First-principles data

With r2SCAN molecular dynamics, we obtain for the recoil ejection of SiO from the surface of Si0.5Ge0.5(100) (2×1), H-capped on every dimer atom, with 6.5 nm⁻² of extra O added (single trajectory, E_recoil = 17.73 eV, SiO with its bridging ligands kicked collectively along the outward normal, 1 Si–Ge + 2 Si–O + 1 O–Si bonds to the surface, Si depth 2.45 Å below the top atom, cell area 1.22 nm², 0 K) a magnetic moment summed over the atomic spheres of the SiO at 80.94 fs of 0.00 μ_B, a magnetic moment summed over the atomic spheres of the SiO at 103.4 fs of 0.00 μ_B and a magnetic moment summed over the atomic spheres of the SiO at 125.9 fs of 0.00 μ_B.